Computed values

Calculations on Mo2O3(PO4)2 (P2_1/m) with r²SCAN yield an electron density-of-states effective mass of 10 m0, an effective density of states in the conduction band at 300 K of 7.9e+20 cm^-3, an E_CB2 − E_CB1 of 0.16 eV, an effective hole mass of 3.6 m0, a hole DOS effective mass of 6.1 m0 and a valence-band effective DOS at 300 K of 3.8e+20 cm^-3.

Calculations on LiCuGeF6 (P-31c) with r²SCAN yield an electron density-of-states effective mass of 0.59 m0, an effective density of states in the conduction band at 300 K of 1.1e+19 cm^-3, an E_CB2 − E_CB1 of 1.58 eV, an effective hole mass of 14 m0, a hole DOS effective mass of 32 m0 and a valence-band effective DOS at 300 K of 4.5e+21 cm^-3.

Calculations on ZnFe2O4 (P3m1) with r2SCAN+U yield an electron density-of-states effective mass of 3.2 m0, an effective density of states in the conduction band at 300 K of 1.4e+20 cm^-3, an energy of the next same-spin conduction band above the lowest conduction band of 0.00 eV, an exchange splitting between the conduction band minima of the two spin channels of 0.10 eV, an effective hole mass of 6.2 m0 and a hole DOS effective mass of 9.6 m0.

Calculations on Cs2TiPo3O12 (R-3m) with r²SCAN yield an electron density-of-states effective mass of 0.45 m0, an effective density of states in the conduction band at 300 K of 7.6e+18 cm^-3, an E_CB2 − E_CB1 of 2.16 eV, an effective hole mass of 5.0 m0, a hole DOS effective mass of 10 m0 and a valence-band effective DOS at 300 K of 8.1e+20 cm^-3.

Calculations on CaSiCl (R-3m) with r2SCAN+rVV10 yield an electron density-of-states effective mass of 1.9 m0, an effective density of states in the conduction band at 300 K of 6.5e+19 cm^-3, an E_CB2 − E_CB1 of 1.74 eV, an effective hole mass of 1.0 m0, a hole DOS effective mass of 1.0 m0 and a valence-band effective DOS at 300 K of 2.5e+19 cm^-3.

With r²SCAN, we obtain for Na2CdSiO4 (I-4) an electron density-of-states effective mass of 0.44 m0, an effective density of states in the conduction band at 300 K of 7.3e+18 cm^-3, an E_CB2 − E_CB1 of 4.31 eV, an effective hole mass of 4.6 m0, a hole DOS effective mass of 7.7 m0 and a valence-band effective DOS at 300 K of 5.4e+20 cm^-3.

Calculations on Rb2KTaSe4 (I-42m) with r2SCAN+rVV10 yield an electron density-of-states effective mass of 1.1 m0, an effective density of states in the conduction band at 300 K of 3.1e+19 cm^-3, an E_CB2 − E_CB1 of 0.01 eV, an effective hole mass of 1.3 m0, a hole DOS effective mass of 2.2 m0 and a valence-band effective DOS at 300 K of 8e+19 cm^-3.

With r2SCAN+U+rVV10, we obtain for Na2MnBr6 (P2_1/c) an electron density-of-states effective mass of 1.8 m0, an effective density of states in the conduction band at 300 K of 6.1e+19 cm^-3, an energy of the next same-spin conduction band above the lowest conduction band of 0.00 eV, an exchange splitting between the conduction band minima of the two spin channels of 2.35 eV, an effective hole mass of 2.7 m0 and a hole DOS effective mass of 2.6 m0.

Calculations on Cs5CuO2Se (P4/mmm) with r2SCAN+rVV10 yield an electron density-of-states effective mass of 0.72 m0, an effective density of states in the conduction band at 300 K of 1.5e+19 cm^-3, an E_CB2 − E_CB1 of 1.11 eV, an effective hole mass of 2.8 m0, a hole DOS effective mass of 9.5 m0 and a valence-band effective DOS at 300 K of 7.3e+20 cm^-3.

Calculations on YCuOS (P4/nmm) with r²SCAN yield an electron density-of-states effective mass of 0.39 m0, an effective density of states in the conduction band at 300 K of 6.1e+18 cm^-3, an E_CB2 − E_CB1 of 0.48 eV, an effective hole mass of 1.3 m0, a hole DOS effective mass of 2.9 m0 and a valence-band effective DOS at 300 K of 1.2e+20 cm^-3.

Calculations on BiInS (Pnma) with r2SCAN+rVV10 yield an electron density-of-states effective mass of 0.23 m0, an effective density of states in the conduction band at 300 K of 2.8e+18 cm^-3, an E_CB2 − E_CB1 of 0.71 eV, an effective hole mass of 0.34 m0, a hole DOS effective mass of 1.5 m0 and a valence-band effective DOS at 300 K of 4.8e+19 cm^-3.

With r²SCAN, we obtain for LiZnF4 (P2_1/c) an electron density-of-states effective mass of 3.5 m0, an effective density of states in the conduction band at 300 K of 1.6e+20 cm^-3, an energy of the next same-spin conduction band above the lowest conduction band of 0.03 eV, an effective hole mass of 3.7 m0, a hole DOS effective mass of 2.5 m0 and a valence-band effective DOS at 300 K of 1e+20 cm^-3.